First-principles data

Task: estimate the rev-vdW-DF2 + harmonic transition-state theory result for out-diffusion of oxygen at the Al-terminated (001) surface of θ-CuAl2 (1.4 O/nm², subsurface (≤ 2.15 Å deep) → surface, most stable site of each) (remark: not checked against measurements).
Answer: log10 of the rate coefficient in 1/s at 200 °C 2.3, log10 of the rate coefficient in 1/s at 300 °C 4.2 and log10 of the rate coefficient in 1/s at 400 °C 5.5

Task: estimate the rev-vdW-DF2 + harmonic transition-state theory result for near-surface diffusion of N deeper into Ni/Si-terminated NiSi(111) (axes b < a < c, the most weakly bound atom of an adsorbed layer of 5.2 N atoms/nm² (4 per cell), with the others left on the surface, from its most stable site up to 2.15 Å deep to that 2.15 to 4.3 Å deep) (remark: not checked against measurements; the layer reconstructs the surface, and other reconstructions may be lower).
Answer: log10 of the rate coefficient in 1/s at 200 °C -1.3, log10 of the rate coefficient in 1/s at 300 °C 1.2 and log10 of the rate coefficient in 1/s at 400 °C 3.0

Task: estimate the transition-state theory on r2SCAN+rVV10 result for the reaction In-O + H2O → In-OH + H-O of one molecule with one In-O bond in amorphous InGaZnO4 (at one 2.13 Å bond picked for a low transition state, with the attacked In bonded to 5 O, and the leaving O to 1 Ga and 2 In at angles of 94° and 120° to the bond) (remark: not checked against measurements; a learned potential made the glass; other bonds change too; the search is unsure in glasses with a metal; includes the molecule's move from another atom, where it may react more easily; the attacked bond doesn't fully break; no tunnelling or back reaction).
Answer: log10 of the rate constant in s⁻¹ from the pre-reaction complex at 400 °C 7.9 and log10 of the rate constant in s⁻¹ from the pre-reaction complex at 900 °C 10.2

Q: What does BEEF-vdW + harmonic transition-state theory on rescaled rev-vdW-DF2 geometries and vibrations give for near-surface diffusion of C deeper into Co/Si-terminated CoSi2(110) (from the most stable adsorbed state of C to its most stable absorbed state at depth ≤ 2.15 Å, at 1.2 atoms/nm²) (remark: not checked against measurements; a lower route may have been missed)?
A: The log10 of the rate coefficient in 1/s at 200 °C is 5.0, the log10 of the rate coefficient in 1/s at 300 °C is 6.5 and the log10 of the rate coefficient in 1/s at 400 °C is 7.5.